Computed values

## LiHf3N4 in Pm-3m
r2SCAN, for the best-conducting or the mean polarisation results
threshold energy for interband transitions to give ε″ = 1 (most conductive or averaged polarisation): 2.62 eV
energy ħω_pl of the lowest plasma resonance (highest-conductivity or mean polarisation): 1.86 eV

## ZnFeSe2 in R3m
HSEsol results
average volume per atom: 22.7 Å³/atom

## ZrPd6In in Fm-3m
r2SCAN results
formation energy per atom: -0.66 eV per atom

## Na4F in R-3m
r2SCAN with the coupling to phonons results
electronic heat capacity coefficient γel (r2SCAN functional): 3.65 mJ/(mol K²)

## sulvanite-type Cu3TaSe4 in P-43m
r2SCAN with the gap of HSE06, with independent particles results
optical constant k of the film at 248 nm: 1.46
thin-film refractive index (n) at λ = 248 nm: 2.09

## Zr7MnCo12CuSn7 in F-43m, double counting: fixed, bands: r2scan, kelvin: 600
r2SCAN+DMFT at 600 K with a fixed double counting, paramagnetic, with an assumed rate for phonons results
ρ_DMFT(600 K): 591 μΩ cm
paramagnetic DMFT Seebeck coefficient at 600 K: -76 μV/K

## wurtzite zinc monosulfide in P63mc, temperature: 300
HSE06 results
HSE06 lattice thermal conductivity κ_lat in the c direction at room temperature from the phonon Boltzmann equation: 36.61 W m⁻¹ K⁻¹
lab value: ZnS (cubic, F-43m): thermal conductivity = 27 W/(m K) (single crystal, undoped)

## VWC in P21212
r2SCAN results
average volume per atom: 11.6 Å³/atom

## cubic nickel diphosphide in Pa-3
HSE06 results
crystallographic density Dx: 5.07 g/cm3
energy above the lowest-energy combination of other phases: 58 meV atom⁻¹
lab value: density = 4.7 g/cm³ (pyrite)

## La2AsCl2 in R-3m
LDA results
crystallographic density Dx: 5.04 g/cm3
energy above the lowest-energy combination of other phases: 25 meV atom⁻¹
electronic density of states at the Fermi level N(EF): 0.34 per eV per atom

## ZnCl2 (zinc(II) chloride) in P-3m1
HSE06+D3 results
computed band gap: 5.85 eV

## Ca3LaO4 in Pm-3m
r2SCAN, for the best-conducting or the mean polarisation results
threshold energy for interband transitions to give ε″ = 1 (most conductive or averaged polarisation): 0.72 eV
energy ħω_pl of the lowest plasma resonance (highest-conductivity or mean polarisation): 2.04 eV